With r²SCAN+rVV10, we obtain for CuGa2Se3I (space group Cm, monoclinic) an electron density of states mass of 0.21 m_e, an effective density of conduction states at 300 K of 2.3e+18 per cm³, a distance to the next conduction band of 0.32 eV, a hole mass of 0.82 m_e, a hole density of states mass of 2.5 m_e and an effective density of valence states at 300 K of 9.9e+19 per cm³.
With r²SCAN+rVV10, we obtain for Sr3Cu2O4Br2 (space group I4/mmm, tetragonal) a hole mass (in the ab plane) of 0.35 m_e.